Simulation summary

- HgCu₂Br₂I₂ in P1: GGA-PBEsol electron effective mass 0.16 mₑ
- ZnKSb in P4/nmm: GGA-PBEsol Hill-averaged shear modulus GH 13.58 GPa, Young's modulus (Voigt–Reuss–Hill average) 34.65 GPa, c11 51.06 GPa, c12 19.12 GPa, c13 15.54 GPa, c33 34.69 GPa
- Ba₂KSbO in P4/mmm: LDA calculated bandgap 0.20 eV
- BeLi₂SiTe₄ in I4̄, at 6 gigapascals: PBEsol+D3(BJ) volume per atom 22.5 A^3/atom
- NaSbSe₂ in R3̄m: LDA volume per atom 24.4 A^3/atom
- Al₂Mo₃TaTi₄ in P4mm: AM05 (remark: doubtful: it includes the strain energy of another functional's geometry) heat of formation -0.25 eV per atom
- TiCdAg₂Se₂Te₂ in Fmm2: r²SCAN ρ 5.572 g/cm^3, average nearest-neighbour interatomic distance 2.560 angstrom, unit-cell edge length a 8.624 angstrom, b-axis length 8.852 angstrom, c 12.32 angstrom, average Ti-site bond length (4 nearest neighbors) 2.518 angstrom
- HgTi₂IBr₃ in Cm: r²SCAN (remark: doubtful: the gap is so narrow that the bands may be inverted) electron effective mass 1.38 mₑ
- PdBaAs in P6̄m2: HSE calculated bandgap 0.00 eV
- Mo₃S₃Se₂Te in P3m1, +1.6% axial strain in the [11̄00] direction: r²SCAN+D3(BJ) strain energy Es 2.699 meV per atom, uniaxial stress σ (positive in tension) 2.696 GPa
- AlB₂N₃ in P3m1, (112̄0)-plane biaxial strain: +2%, cell clamped out of plane: evGW0@r²SCAN calculated minimum direct band gap 6.020 eV
- magnesium metavanadate in C2/m, biaxially strained by -2.4% in the (010) plane: PET-OMat-S (machine-learned potential) frequency of the lowest Γ-point optical mode (negative values denote imaginary frequencies) 106.7 cm^-1
- tantalum nitride in P6̄2m, at 2 gigapascals: PET-MAD-S 1.6 (machine-learned potential) (remark: without LO-TO splitting) highest optical phonon frequency at Γ 724 cm^-1
- CuAgHf₂ in P4/mmm: GGA-PBEsol frequency of the lowest Γ-point optical mode (negative values denote imaginary frequencies) 73.03 cm^-1, ab-plane electron-phonon resistivity at 300 K 29.77 uOhm cm, phonon-limited electrical resistivity ρc at 300 K 52.67 uOhm cm, EPC constant λ 1.038, electron mean free path (EMFP) at 300 K 2.333 nm
- CaZnGeS4 in I-4: GGA-PBEsol volume per atom 21.6 A^3/atom
- Ni₂CaP₂ in I4/mmm: LDA volume per atom 13.4 A^3/atom
- V₄NbZr in F4̄3m: GGA-PBEsol bulk elastic modulus 174 GPa
- V₃S₅Se in Cm: rVV10 (remark: without LO-TO splitting) highest optical phonon frequency at Γ 429 cm^-1
- CuZr₂Hf in P4/mmm: sX-LDA calculated bandgap 0.00 eV
- yttrium disilicate in P2₁/m: SOGGA11 mean electronic dielectric constant ε∞ 3.120, direction-averaged n(0) 1.766; vs experiment: Y2Si2O7 (phase not stated): refractive index = 1.744 (at 589 nm, greatest principal value)
- ordered Ge₀.₂₅Si₀.₇₅ in Cmcm, (001)-plane biaxial strain: -2.25%, cell clamped out of plane: GFN1-xTB (tight binding) calculated minimum direct band gap 0.215 eV
- ordered Ge₀.₅Si₅.₅C in R3m, -1.6% axial strain in the [0001] direction: r²SCAN N(E) within ~0.4 eV of EF 0.070 states/eV per atom, strain energy Es 3.411 meV per atom, uniaxial stress σ (positive in tension) -3.938 GPa
- ordered AgZnInTe₀.₅Se₂.₅ in P1: LDA (remark: doubtful: it includes the strain energy of another functional's geometry) ΔE_mix vs. Cm AgZnInTe₃ and Cm AgZnInSe₃ 5.137 meV per atom
- MgCaS₂ in R3̄m: GGA-PBEsol (remark: without LO-TO splitting) highest optical phonon frequency at Γ 313 cm^-1